r2SCAN+rVV10 predicts that NaZnCl₃ (space group C2/c) has a mean Bader charge on sodium atoms of 0.88 e, a mean Bader charge on zinc atoms of 1.19 e and a mean Bader charge on chlorine atoms of -0.69 e. r2SCAN gives Sc₂Ag₄Zn₃ (space group Fmmm) (remark: elastically unstable) an elastic tensor component C11 of 180 GPa, an elastic tensor component C12 of 60.3 GPa, an elastic tensor component C13 of 52.5 GPa, an elastic tensor component C22 of 171 GPa, an elastic tensor component C23 of 79.9 GPa and an elastic tensor component C33 of 175 GPa. HSE06 predicts that ordered Cd₀.₅Zn₀.₅Te (space group P4̄m2) has a calculated min. direct gap of 1.82 eV, a calculated fundamental gap including spin–orbit effects of 1.52 eV and a calculated minimum direct band gap with spin-orbit coupling of 1.52 eV. r2SCAN+rVV10 predicts that Ag₂IF·H₂O (space group P2₁) has an elastic tensor component C11 of 43.4 GPa, an elastic tensor component C12 of 35.5 GPa, an elastic tensor component C13 of 26.6 GPa, an elastic tensor component C22 of 68.8 GPa, an elastic tensor component C23 of 33.0 GPa and an elastic tensor component C33 of 45.8 GPa. r2SCAN gives Pr₆Fe₁₃Tl (space group I4/mcm) (remark: 4f levels left out) a density of states at the Fermi level with spin-orbit coupling of 0.81 per eV per atom. r2SCAN gives MgZr₃O (space group Cmcm) an unscreened Drude plasma frequency ħω_p of 2.91 eV, a lowest unscreened intraband plasma energy over electric-field directions of 1.74 eV, an energy of the lowest plasmon mode of 6.45 eV, a percentage of solar radiation absorbed by an opaque slab of 44 %, a luminous transmittance of a 10 nm thick film of 22 % and a spectral extent of optical hyperbolicity of 0.00 eV. HSE06 gives Ba₃Cu₂Zn₂P₄ (space group P3̄m1) a calculated VBM–CBM gap of 0.30 eV. r2SCAN predicts that Cs₂KEuF₆ (space group P1̄) has a separation of the two highest valence bands in the VBM spin channel of 0.00 eV and an absolute energy difference between the majority- and minority-spin VBMs of 2.01 eV. r2SCAN+rVV10 gives Mg₈InBi₆ (space group R3̄) a plasma energy ħω_p of 1.94 eV, a root-mean-square Fermi velocity of 3.85 ×10⁵ m/s, an interconnect figure of merit ρλ of 53.8 ×10⁻¹⁶ Ω m², a lowest free-carrier plasma energy of 1.44 eV, an ω_p,max of 2.14 eV and a ρ × λ (best axis) of 44.3 ×10⁻¹⁶ Ω m². r2SCAN+U predicts that CH3CeO7S (space group P43) has a bulk/shear modulus ratio of 1.54, a longitudinal wave speed c_L of 4.36 km s⁻¹, a transverse acoustic velocity of 2.57 km s⁻¹, an average speed of sound of 2.85 km s⁻¹, a T_Debye of 381 K and a theoretical minimum κ_L of 1.1 W/mK. r2SCAN+rVV10 shifted to the HSE06 gap predicts that BaAgP (space group I4₁md) has a real part of the refractive index at 589 nm with the electric field perpendicular to c of 3.77 and an index of refraction for c-polarized light (589 nm) of 4.73. r2SCAN+rVV10 shifted to the HSE06 gap predicts that PbNp2Br8 (space group C2/m) has a refractive index at 589 nm at 41° to the c axis of 2.02, a refractive index at 589 nm in a direction 42° from the a axis of 2.18 and a real part of the refractive index for E ∥ b at 589 nm of 2.21.